## LaYCu2In6 (Amm2)
PET-MAD-S 1.6 (machine-learned potential) results
shear modulus (Hill average): 31.94 GPa
Young's modulus (Hill average): 83.74 GPa
highest zone-centre vibration of the computed cell: 248.3 cm⁻¹
energy of mixing from LaCuIn3 and YCuIn3 in the I4mm structure: 2.553 meV/atom
Poisson's ratio (Hill average): 0.311
longitudinal speed of sound in a polycrystal: 3.933 km/s